Formula; Space group; System; Functional; Remark; Result
thermal ALD of Co on Co(0001) from Co(acac)2, then SiH4; -; doses: 10 Pa for 2 s then 100 Pa for 10 s, with 5 s purges, acac: acetylacetonate; a mean-field microkinetic model on optB88-vdW//rev-vdW-DF2 (worse than guessing on published processes); "this model missed its lab check; the model has no sink for the precursor's carbon, so any that stays limits growth; saturation is unsure, as dense layers rebuild the surface; no growth of Co, with solid Si favoured; that may be false, as this functional puts deposition too far uphill"; "net Co deposition per ALD cycle at 100 °C 0.00 atoms/nm²; net Co deposition per ALD cycle at 200 °C 0.00 atoms/nm²; net Co deposition per ALD cycle at 300 °C 0.00 atoms/nm²; net Co deposition per ALD cycle at 400 °C 0.00 atoms/nm²"
cubic Sc2O3; Ia-3; Ba at the Sc position (Ba_{Sc}), on the 8a site with 6 O neighbours at a mean 2.12 Å, in the growth that favours it most, with chemical potentials relative to the elements of -4.81 eV for Ba and -8.01 eV for Sc; r2SCAN with HSE06 band edges + a polaron self-interaction correction; "not converged with the cell's size; not checked against measurements"; formation energy E_f of the defect with charge 0 for a Fermi level at the top of the valence band 3.73 eV
the aqueous cleavage of the Si-O bond of SiH2(GeH3)-OH (a cluster model of SiGe) by water; -; 3 further explicit waters, in pure water, associative path; ωB97M-V/C-PCM//B3LYP-D4; this method missed its lab check; "reactant-complex free energy at 25 °C, referenced to the free reactants 18.5 kJ/mol; G(adduct intermediate) − G(separated reactants) at 25 °C 97.3 kJ/mol; Gibbs free energy change from the separated reactants to the product complex at 25 °C 17.4 kJ/mol"
amorphous Ga-Zn oxide (Ga:Zn = 5:1); -; "O atom (bonded to 3 Ga; 3.75 Å from the defect) at interstitial H (charge +1; as a hydroxyl; nearest metals Ga at 2.3 Å, Ga at 2.3 Å, Ga at 2.5 Å, Ga at 3.3 Å and Ga at 3.3 Å)"; LAK on r2SCAN geometries; "such values missed their lab check; a learned potential made the glass"; ¹⁷O NMR quadrupolar coupling parameter C_Q 4.16 MHz
aqueous reaction of the HF2⁻ ion with In(OH)2(H2O)–OSi(OH)3 (a molecular model of indium silicate) to cleave the In–O linkage; -; 3 further explicit waters, etchant at 1 mol/L, an alternative to the lowest path found, a path on which the metal first binds the new group; LC-ωPBE-D3(BJ)/SMD//B3LYP-D4; "this method missed its lab check; the metal has fewer neighbors than in many solids, so may react far more easily than its film; the metal may hold too few waters; ωB97M-V's barriers on metals are below measured ones; forms with a further bridge, which can be much lower, were left out"; Δ‡G at 25 °C (greatest increase from the reactants or any preceding local minimum) 37.0 kJ/mol
hydrolysis of the Si–N bond in the silicon nitride cluster model Si(OH)3-NHSiH3 by water in aqueous solution; -; 1 further explicit water, in pure water, associative path; DLPNO-CCSD(T)/CBS//B3LYP-D4 plus ωB97M-V/SMD solvation; this method missed its lab check; "reactant-complex free energy at 25 °C, referenced to the free reactants 15.2 kJ/mol; free energy of TS1 with respect to the isolated reactants at 25 °C (Si–O formation with 2 H transfers) 109.0 kJ/mol; G(adduct intermediate) − G(separated reactants) at 25 °C 29.3 kJ/mol; Gibbs free energy change from the separated reactants to the product complex at 25 °C -12.5 kJ/mol"
titanium-doped HfO2 in the polar Pca2_1 phase, Ti on 12.5% of cation sites; -; clamped to the polar phase's (001) plane at 0% biaxial strain, in its own lowest orientation, one quasi-random Hf28Ti4O64 cell; r2SCAN+rVV10; not checked against measurements; "smallest pseudocubic lattice constant 4.978 Å; middle pseudocubic lattice parameter 5.017 Å; longest pseudocubic lattice constant 5.212 Å"
otherwise clean InP(111)A 2×2 surface; -; "reaction AsH2C(CH3)3(g) + CH3* → AsHC(CH3)3* + CH4(g) (exchange with a surface group; the molecule's H atom bonds to the surface group's C atom, and the rest of the molecule stays on the surface) at a surface In atom, a neighbouring P bears H, 1.80 nm² cell"; r2SCAN+rVV10; -; "Bader atomic charge Q(C) of the reacting atom in the transition-state structure -0.40 e; Bader atomic charge Q(As) of the reacting atom in the transition-state structure 0.29 e; Bader atomic charge Q(H) of the reacting atom in the transition-state structure 0.14 e"
Al3Cu2; P-3m1; freestanding 1.43-nm-thick (11-20)-oriented thin film, 7 atomic layers, 300 K, current along [1-100]; PBEsol on rescaled r2SCAN geometries; not checked against measurements; "G_ball/W 9.13 G₀/nm; area-normalized ballistic conductance 0.493 ×10¹⁵ S/m²; bulk-normalized ballistic conductance per area 0.834; conductivity ratio σ/σ_bulk assuming equal, constant relaxation times 0.646"
bixbyite In2O3; -; N at the O position (N_{O}), net spin 2 μB at charge +3 and 1 μB at charge +2; DD-r2SCAN; -; "triple donor level (3+/2+) above Ev 1.79 eV; triple donor level (3+/2+) below Ec 1.73 eV"
hafnon (HfSiO4); -; Mn at the Hf position (Mn_{Hf}), charge -1, spin 2, about C2v symmetry, nucleus: Si with 4 O at 1.61 to 1.63 Å, 2.85 Å from the atom with the most spin; PBEsol on HSE06 geometries; the isotropic part lacks core polarization; "²⁹Si a_iso 0.46 MHz; axial component b of the ²⁹Si hyperfine tensor (A∥ = a + 2b) -0.58 MHz"
amorphous indium-gallium oxide (2:1 In:Ga); -; "O atom (bonded to 2 In and 1 Ga; 3.85 Å from the defect) at interstitial H (charge -1; as a hydroxyl; nearest metals Ga at 2.4 Å, In at 2.5 Å, In at 2.7 Å, In at 2.9 Å and In at 3.0 Å)"; LAK on r2SCAN geometries; "such values missed their lab check; a learned potential made the glass; the structure isn't a minimum in HSE06; it may ionize in a larger cell; metals trap two of the electrons, and in HSE06 such forms are almost never as stable as charge +1"; ¹⁷O NMR quadrupolar coupling parameter C_Q 4.57 MHz
wurtzite AlN; P63mc; Mg on Al's site next to Mg on Al's site, charge -1, spin 1/2, about Cs symmetry, nucleus: N with 3 Al at 1.84 to 1.87 Å and 1 Mg at 2.01 Å, 3.23 Å from the atom with the most spin, mean of 2 alike; HSE06; -; "a_iso(¹⁴N) 2.19 MHz; ¹⁴N anisotropic hyperfine constant b (A∥ = a + 2b) 2.14 MHz; ¹⁴N nuclear quadrupole coupling constant -0.46 MHz; quadrupolar asymmetry parameter ηQ 0.85; site spin magnetisation (Voronoi-cell integration) 0.038 electrons; s contribution to the site's PAW-sphere spin magnetisation 0.001 electrons"
the reaction HCHO* → HCO* + H* on Ru(0001) precovered with 1.3 dmpd per nm²; -; 1.59 nm² cell, dmpd: 2,4-dimethylpentadienyl; RPBE//rev-vdW-DF2; the clean surface's cell may differ in width; transition-state energy relative to that on the clean surface, both referenced to the gas phase 0.10 eV
Al(N(CH3)2)2(acac) adsorbed on Al-terminated Ni2Al3(10-11); -; acac: acetylacetonate; rev-vdW-DF2; -; "minimum Al(ads)-Al(surf) bond distance 3.12 Å; minimum adsorbate–surface O–Al distance 1.91 Å; minimum adsorbate–surface C–Al distance 2.16 Å; minimum adsorbate–surface N–Al distance 2.06 Å; longest C-C bond length in the adsorbate 1.52 Å; longest Al-O bond length in the adsorbate 1.86 Å"
GaAs; -; O at the As position (O_{As}), net spin 0 μB at charge +1 and 1 μB at charge 0; DD-r2SCAN; "one charge is never the lowest (negative U); such barriers missed their lab check, and real ones can be far lower"; "Eb,n (classical, CC diagram, q = +1 before capture) 0.01 eV; Marcus barrier for electron capture in charge state +1 0.00 eV; Marcus barrier for hole capture in charge state 0 0.23 eV"
Hf0.5Zr0.5O2:Y (Pca2₁, 12.5% cation-site substitution, 3.12% of O sites vacant for charge balance); -; (001) film at +2% biaxial strain, one quasi-random Hf14Zr14Y4O62 cell, lowest unconstrained path found for polarization reversal in 32 formula units; HSE06 on r2SCAN+rVV10 geometries; not checked against measurements; barrier height for polarization switching 28.0 meV per formula unit
reaction MoCp2Cl2* → Mo(cyclo[CCHCHCHCH])CpCl2* + H* on Mo(110) precovered with 9.1 CO per nm²; -; 1.75 nm² cell; r2SCAN+rVV10//rev-vdW-DF2; "the same calculation in rev-vdW-DF2 missed its lab check on clean surfaces' barriers; it binds differently on the clean surface"; transition-state energy relative to that on the clean surface, both referenced to the gas phase 1.79 eV
bare 4H polytype SiC(11-20); -; etch step Cl2(g) → 2 Cl (each on 1 Si) (Cl2 breaking its Cl-Cl bond), 1.07 nm² cell; r2SCAN+rVV10; "not checked against measurements; a spin crossing wasn't calculated; the path was followed in a higher electronic state; the saddle may be that of another motion"; "barrier height measured from the adsorbed state 0.01 eV; apparent activation barrier relative to the separated reactants -0.70 eV; energy barrier for the back reaction 3.71 eV"
wet chemical oxidation of the In-N bond in InN (cluster model InCl2(H2O)-NH2) by aqueous Br2; -; 3 further explicit waters, etchant at 1 mol/L, multistep oxidation; LC-ωPBE-D3(BJ)/SMD//B3LYP-D4; "this method missed its lab check; the change with temperature is unreliable; rough, as its top isn't a saddle; the metal has fewer neighbors than in many solids, so may react far more easily than its film; the metal may hold too few waters; ωB97M-V's barriers on metals are below measured ones"; lg(k/s⁻¹) per bond from Eyring theory at 80 °C and c(etchant) = 1 mol/L 0.5
a-SiO2 with 4.1 surface OH sites per nm²; -; "band of the bend of OH bonded to Si (mixed with the Si-O stretch of OH bonded to Si; the lower in wavenumber of 2 such; 3 modes per cell) at the reacting site after the step O-H* + HfCl4 → O-HfCl3* + HCl, 1.5 nm² cell"; PBEsol; "such values missed their lab check in r2SCAN+rVV10; one small patch, and a learned potential made the glass; the product may have lower forms"; intensity-weighted band center in the harmonic approximation 877 cm-1
ordered Hf0.5Zr0.5O2; Pc; Al–La complex (Al_{Hf}–La_{Zr}), polar orthorhombic phase, Hf and Zr in alternate (001) planes, charge -1, spin 1/2, about C1 symmetry, nucleus: La with 8 O at 2.32 to 2.75 Å, part of the defect, 2.5 Å from the atom with the most spin; DD-PBE0 on HSE06 geometries; this charge is never the stable one; site spin magnetisation (Voronoi-cell integration) 0.012 electrons
H-terminated Si(100)-(2×1) with one H per dimer atom; -; reaction Si-H* + PO(OMe)3 → Si-PO(OMe)2* + MeOH (ligand exchange on a hydrogen-ended surface), 1.18 nm² cell; rev-vdW-DF2//r2SCAN+rVV10; not checked against measurements; "reactant Ead (negative for exothermic adsorption) -0.49 eV; energy of the separated products relative to the separated reactants 0.17 eV; reaction energy ΔEr before product desorption, referenced to the separated reactants -0.07 eV; volatile by-product desorption energy 0.24 eV"
H-terminated Ge(111) (one H per surface Ge atom); -; etch step (*Ge)3GeH + F(g) → (*Ge)3Ge• + HF(g) (F• taking H), 1.25 nm² cell; r2SCAN+rVV10; -; post-reaction outward dipole of the simulation cell minus that of the pre-reaction surface (any gas-phase product excluded) -0.03 e Å
Pt at the fcc Cu Σ5 (310)[001] symmetric tilt GB; -; one solute atom per 0.81 nm²; r2SCAN; not checked against measurements; solute energy at the fracture surface, left in place after cleavage, relative to substitutional solution in bulk Cu (negative = segregates) 0.12 eV
(100) surface of Si0.5Ge0.5 in the 2×1 reconstruction with one H at each end of every dimer; -; etch step F2(g) → F (on a further Ge and a further Si) + F (on the site's own Si), with the surface's Ge-Si parted (the first reaction of F2 near the Si-Ge dimer bond of (*GeH)(*Si)2SiH), at a site with one Si that starts bonded to H at 1.49, Si at 2.35, Si at 2.36 and Ge at 2.46 Å, 1.22 nm² cell; r2SCAN+rVV10; one random arrangement of the alloy; change in surface-normal dipole per cell with products adsorbed vs. the pre-reaction surface (outward positive) -0.15 e Å
GaN; -; Au at the Ga position (Au_{Ga}), charge +1, spin 3/2, about C3v symmetry, nucleus: N with 4 Ga at 1.93 to 1.96 Å, 4.93 Å from the atom with the most spin, mean of 6 alike; PBEsol on HSE06 geometries; -; "a_iso(¹⁴N) 0.92 MHz; ¹⁴N anisotropic hyperfine constant b (A∥ = a + 2b) 0.61 MHz; ¹⁴N nuclear quadrupole coupling constant 0.15 MHz; site spin magnetisation (Voronoi-cell integration) 0.035 electrons"
O vacancy near the a-SiO2/monolayer-MoS2 interface; -; 4.1 Å into the amorphous SiO2 from interface 1, at a site bonded to 2 Si; HISS; "one site in one model; one charge is only metastable; the same calculation in HSE06 missed its lab check"; (+1/0) charge transition level above the VBM of monolayer MoS2 -1.75 eV
O on N's site with added H near the interface of Al2O3 on GaN(0001); -; 0.9 Å into the GaN from interface 1, the Ga face, (0001), of GaN against Al2O3; r2SCAN; "one site in one model; this method missed its lab check"; "O-H bond length, charge state +2 0.973 Å; ωe of the O-H stretch, charge state +2 3633 cm-1; fundamental O-H stretch frequency (anharmonic), charge state +2 3452 cm-1; harmonic O-D stretching-mode wavenumber in the +2 charge state 2645 cm-1; anharmonic O-D stretch wavenumber at charge state +2 2548 cm-1"
MgO; -; Li–vacancy complex (Li_{Mg}–Va_{Mg}), in the lowest form on its migration path; HSE06; "the pair may not be bound; a rival form or path lies close; not checked against measurements"; "Ω_rel for q = -3 with EF at the valence-band maximum 7.1 Å³; relaxation volume in charge state -3 with the Fermi level at the conduction band minimum -23.8 Å³"
GaP; -; N–Si complex (N_{P}–Si_{Ga}), in its lowest form at each charge; HSE06; not checked against measurements; "P_min (q = 0), lowest principal value of the elastic dipole tensor Pij (P > 0 for expansion) -13.6 eV; P2 (q = 0), elastic dipole tensor eigenvalue with P1 ≤ P2 ≤ P3 (positive for expansion) -13.3 eV; largest principal value of the elastic dipole tensor in charge state 0 (positive for lattice expansion) -13.3 eV"
ferroelectric orthorhombic HfO2; -; Sc–Ta complex (Sc_{Hf}–Ta_{Hf}), charge +1, spin 1/2, about C1 symmetry, nucleus: Hf with 7 O at 2.03 to 2.26 Å, 2.24 Å from the atom with the most spin; HSE06; "the electron may be partly the host's own; the isotropic part lacks core polarization"; "¹⁷⁷Hf A-tensor eigenvalue of smallest magnitude -14.3 MHz; ¹⁷⁷Hf HFC principal value Aii (second largest in magnitude) -15.1 MHz; principal component of A(¹⁷⁷Hf) with the largest absolute value -15.3 MHz"